compound & space group & system & functional & remark & result \\
\hline
intermetallic PdNi$_{5}$ & P$\bar{3}$m1 & - & WC & - & density of states N(E) averaged over approximately E$_{F}$ ± 0.4 eV 1.477 states/eV per atom; spin polarization around the Fermi energy -67.53 %; maximum local spin moment 0.733 μ_B \\
Co2Rh3PtNi2 & Cm & - & DFT (r2SCAN) & - & density of states N(E) averaged over approximately E$_{F}$ ± 0.4 eV 0.972 states/eV per atom; spin polarization around the Fermi energy -51.73 %; maximum local spin moment 2.217 μ_B; energy relative to the composition-weighted average of Co$_{5}$PtNi$_{2}$ and Rh$_{5}$PtNi$_{2}$ in their Cm forms -13.26 meV/atom \\
Ca2Pb2Te3S & I4/mmm & - & DFT (r2SCAN) & doubtful: the cell and its end members may not have kept one structure & energy relative to the composition-weighted average of CaPbTe$_{2}$ and CaPbS$_{2}$ in their P4/mmm forms 46.77 meV/atom \\
Hf2CN & I41/amd & P substituting for N, 1 in 8 & hybrid DFT (HSE06) & - & density of states N(E) averaged over approximately E$_{F}$ ± 0.4 eV 0.187 states/eV per atom \\